Calculated properties

When AgGeTe3 in Cc is calculated with r2SCAN+rVV10, the formation enthalpy is -0.05 eV per atom.

We ran DFT-r2SCAN on La2Pd6Ge3 in P-62m and found that its formation enthalpy is -0.79 eV per atom.

When LiEuCu<sub>2</sub>F<sub>8</sub> in I422 is calculated with r2SCAN+U, the formation enthalpy is -2.78 eV per atom.

When SbTeAt in C2/m is calculated with r2SCAN+rVV10, the formation enthalpy is -0.20 eV per atom.

We ran r2SCAN+rVV10 on C9H14AgN5S3 in P6_3/m and found that its formation enthalpy is -0.04 eV per atom.

We ran DFT-r2SCAN on Ag4Au2In3 in P-1 and found that its formation enthalpy is -0.10 eV per atom.

When SrCrCoP2 in I-4m2 is calculated with DFT-r2SCAN, the formation enthalpy is -0.83 eV per atom.

We ran DFT-r2SCAN on LaRh<sub>12</sub>B<sub>6</sub> in R-3m and found that its formation enthalpy is -0.45 eV per atom.

We ran DFT-r2SCAN on CaCo5Ge3 in Cmcm and found that its formation enthalpy is -0.18 eV per atom.

We ran DFT-r2SCAN on V<sub>6</sub>AlGe in Pm-3 and found that its formation enthalpy is -0.28 eV per atom.

We ran DFT-r2SCAN on DyRe<sub>2</sub> in P6<sub>3</sub>/mmc and found that its formation enthalpy is -0.26 eV per atom.

We ran DFT-r2SCAN on Sc<sub>4</sub>Zr<sub>9</sub>Zn<sub>11</sub> in Cmmm and found that its formation enthalpy is -0.24 eV per atom.

When Zr<sub>13</sub>Co<sub>2</sub> in P-1 is calculated with DFT-r2SCAN, the formation enthalpy is 0.00 eV per atom.

We ran r2SCAN+rVV10 on La<sub>4</sub>IrPS<sub>2</sub> in P2/m and found that its formation enthalpy is -1.84 eV per atom.

We ran r2SCAN+rVV10 on K<sub>2</sub>BeVSe<sub>4</sub> in Fddd and found that its formation enthalpy is -1.11 eV per atom.

When Y<sub>5</sub>Sb<sub>4</sub>Se in I4/mmm is calculated with r2SCAN+rVV10, the formation enthalpy is -1.54 eV per atom.

We ran DFT-r2SCAN on Y<sub>6</sub>PdP<sub>2</sub>Se<sub>3</sub> in C2/m and found that its formation enthalpy is -1.81 eV per atom.

We ran DFT-r2SCAN on Na6PtAs2 in R-3m and found that its formation enthalpy is -0.53 eV per atom.

We ran DFT-r2SCAN on VPt4Zn3 in P4/mmm and found that its formation enthalpy is -0.64 eV per atom.

When ZrCrB<sub>2</sub> in Amm2 is calculated with DFT-r2SCAN, the formation enthalpy is -0.52 eV per atom.

We ran DFT-r2SCAN on TiNiIrZn in I-4m2 and found that its formation enthalpy is -0.61 eV per atom.

We ran DFT-r2SCAN on Ag<sub>3</sub>SbS<sub>4</sub> in I-42m and found that its formation enthalpy is -0.18 eV per atom.

When KPuTiO5 in C2/c is calculated with DFT-r2SCAN, the formation enthalpy is -2.96 eV per atom.

We ran DFT-r2SCAN on TiMnRhGe in F-43m and found that its formation enthalpy is -0.53 eV per atom.